SrMgAl4 (P6/mmm), (10-10) surface, 16.1 Å film by r2SCAN -> electron work function 4.08 eV
tetragonal AgAlGeO4 (No. 82), point defect Pb_Al, 1/5 substitution by WC -> calculated max. energy gap near EF 1.311 eV, calculated energy separation between the highest filled and lowest empty states 0.000 eV
cubic FeO6Ra2Ta (No. 225) by HSE06 (remark: not the ground state) -> calculated max. energy gap near EF 2.845 eV, calculated energy separation between the highest filled and lowest empty states 2.845 eV, maximum local spin moment 4.234 Bohr magnetons
cubic NTaTi3 (No. 221) by SevenNet-l3i5 (machine-learned potential) -> average volume per atom 14.6 Å^3/atom
orthorhombic Al6CoGa2 (No. 71), (001)-oriented surface, film thickness 12.5 Å by MACE-MPA-0 (machine-learned potential) -> E_surf 0.82 J/m²
rhombohedral magnesium nitride (Mg3N2) (No. 167), (11-20)-oriented surface, film thickness 5.4 Å by PBEsol+D3(BJ) -> conduction band minimum below the vacuum level 2.68 eV
trigonal Ag3Co5 (No. 156) by rMS-RPBEl (remark: doubtful: it includes the strain energy of another functional's geometry) -> formation energy 0.26 eV per atom
rhombohedral Al2In3P3Sb2 (No. 160), (11-20)-oriented surface, film thickness 8.4 Å by HSE06 -> ionization potential 5.37 eV
monoclinic Co2La2Lu2Sn5 (No. 8) by HSEsol -> calculated band-gap energy 0.00 eV
AlB2N3 (Pm), neutral B vacancy (site 1 of 4), 48-atom cell by DSH (remark: doubtful) -> calculated max. energy gap near EF 3.066 eV
Mg2PdAu6 (C2/m), (010) surface, 3.9 Å film by vdW-DF3-opt1 -> electron work function 4.88 eV
monoclinic La6S2SbTe3 (No. 12), (010)-oriented surface, film thickness 13.0 Å by r2SCAN -> mean NN distance 3.037 angstrom, film thickness measured between the outermost atomic centers 11.41 angstrom, minimum nearest-neighbour distance 2.909 angstrom
monoclinic Hf3S2Se8Ti2 (No. 12), free-standing 2D crystal, thickness of 2 layers by mBEEF -> conduction band minimum below the vacuum level 5.60 eV
HfO2 (Pca21), (110) surface, 7.2 Å film by r2SCAN -> ionization potential 6.04 eV
cubic AlZn7 (No. 225), neutral point defect Al_Zn (next to 2 Al and 10 Zn), 32-atom supercell, Al-rich conditions by HSE06 (remark: doubtful: it includes the strain energy of another functional's geometry) -> defect formation enthalpy ΔHf 0.10 eV
orthorhombic Ir2La5Sn (No. 69), point defect Bi_Sn, 1/4 substitution by PBEsol -> substitutional energy -0.26 eV
tetragonal CuInPt2 (No. 123) by PBEsol -> K0 199 GPa
monoclinic tantalum tetratelluride (TaTe4) (No. 15), point defect Lu_Ta, 1/6 substitution by r2SCAN -> calculated energy separation between the highest filled and lowest empty states 0.000 eV
cubic LuMoO6Ra2 (No. 225) by HSE06 -> mean density of states in a window of roughly ±0.4 eV centred on EF 0.358 states/eV per atom
MgV2Rh3 (P4/mmm), (101) surface, 10.9 Å film by HSE06 -> mean density of states in a window of roughly ±0.2 eV centred on EF 0.482 states/eV per atom
tetragonal Nb4Pd5 (No. 139), neutral point defect V_Pd (next to 4 Nb and 8 Pd), periodic cell with 27 atoms by r2SCAN -> mean outward displacement of first-shell atoms from the defect site -0.040 angstrom, maximum host-atom displacement 0.052 angstrom
LaZrPd2, (110) film, about 7 Å thick (on the ordered crystal's own axes), with Lu for the outermost La by r2SCAN (remark: doubtful) -> mean density of states in a window of roughly ±0.2 eV centred on EF 0.727 states/eV per atom
tetragonal AgIn2MnTe4 (No. 121), point defect Re_Mn, 1/4 substitution by r2SCAN+rVV10 (remark: doubtful: it includes the strain energy of another functional's geometry) -> substitutional energy 3.50 eV
monoclinic Al3AsInP2Sb (No. 8) by r2SCAN -> mean separation ⟨d⟩ between arsenic and its 4 closest neighbors 2.468 angstrom, mean separation ⟨d⟩ between antimony and its 4 closest neighbors 2.656 angstrom